DFT results

amorphous HfO2 with 6.7 OH/nm², reaction O-H* + HfI4 → O-HfI3* + HI at a full inhibitor layer of trimethoxy(propyl)silane (bound by Si(nPr)(OMe)3 + H* → SiC5H13O2* + CH4O; 2.5 per nm²), 1.19 nm² cell, gas at 10 Pa; transition-state theory on rev-vdW-DF2//r2SCAN+rVV10 (remark: not checked against measurements; an unconfirmed saddle; one patch of a glass that a learned potential made; the separated products may be too high; with estimated vibrations); log10 of net reaction events per site per second at 150 °C, disregarding competing reactions: -9.6; log10 of net reaction events per site per second at 250 °C, disregarding competing reactions: -8.2; log10 of net reaction events per site per second at 350 °C, disregarding competing reactions: -7.1
amorphous In-Zn-O with In:Zn = 1:2, In atom (bonded to 5 O; to 6 O without the defect; 2.52 Å from the defect) at interstitial H (charge +1; as a hydroxyl; nearest metals Zn at 2.5 Å, In at 2.5 Å, In at 2.7 Å, In at 2.7 Å and In at 2.8 Å); HSE06 on r2SCAN geometries (remark: such values missed their lab check, which had only other elements; a learned potential made the glass); ¹¹⁵In NMR quadrupolar coupling parameter C_Q: 155 MHz
O-covered RuSi(110) (CsCl structure type), 8.3 O atoms nm⁻², random deposition followed by annealing, mean of 2 samples, 96 Å² surface cell; r²SCAN; d_Ru-O (mean, added atom–substrate bonds): 2.25 Å; d_Si-O (mean, added atom–substrate bonds): 1.73 Å
formation of H* and I* from HI* on the Si-terminated IrSi(011) slab (bulk lattice parameters b < a < c); RPBE//rev-vdW-DF2 (remark: the saddle is mainly another motion than the bond's breaking); apparent activation energy relative to the gas-phase reactant: 0.19 eV
amorphous SiO2 with 4.1 OH per nm², reaction O-H* + Ru(EtCp)2 → O-Ru(EtCp)* + EtCpH (Ru(EtCp)2 = bis(ethylcyclopentadienyl)ruthenium) at a full inhibitor layer of (diethylamino)trimethylsilane (bound by SiMe3(NEt2) + H* → SiC3H9* + C4H11N; 2.8 per nm²), less one molecule per cell,, 1.45 nm² cell, gas at 10 Pa; transition-state theory on HSE06-D3(BJ)//r2SCAN+rVV10 (remark: not checked against measurements; one patch of a glass that a learned potential made; the slab has a lower form; with estimated vibrations); log10 of net reaction events per site per second at 150 °C, disregarding competing reactions: -25.1; log10 of net reaction events per site per second at 250 °C, disregarding competing reactions: -20.9; log10 of net reaction events per site per second at 350 °C, disregarding competing reactions: -18.1
ScAl (Pm-3m, No. 221), F trapped at a vacancy of Al; PBEsol on rescaled r2SCAN geometries (remark: not checked against measurements); log10 of the vacancy-to-host-atom ratio at which half of the fluorine is trapped at 100 °C: -17.5; log10 of the vacancy-to-host-atom ratio at which half of the fluorine is trapped at 400 °C: -9.8; log10 of the vacancy-to-host-atom ratio at which half of the fluorine is trapped at 800 °C: -6.2
Ru(0001) with 8.9 F per nm² on its terrace, etch step *RuF3 + *F → RuF4(g) (the Ru is an adatom, and takes F from the terrace), 1.01 nm² cell; transition-state theory on rev-vdW-DF2//r2SCAN+rVV10 (remark: not checked against measurements; the path was followed in a higher electronic state; the products lie above the transition state); log₁₀ k at 25 °C (k in s⁻¹, from the initial state): 11.7; log₁₀ k at 250 °C (k in s⁻¹, from the initial state): 12.1; log₁₀ k at 600 °C (k in s⁻¹, from the initial state): 12.3
a-In–Ga–Zn–O with cation ratio In:Ga:Zn = 2:1:2, O atom (bonded to 2 In and 2 Zn; 3.79 Å from the defect) at interstitial H (charge +1; as a hydroxyl; nearest metals Ga at 2.3 Å, Zn at 2.4 Å, Ga at 2.5 Å, Ga at 2.9 Å and In at 3.3 Å); HSE06 on r2SCAN geometries (remark: such values missed their lab check; a learned potential made the glass; includes a lasting rearrangement of the glass); oxygen-17 quadrupolar coupling C_Q: -2.56 MHz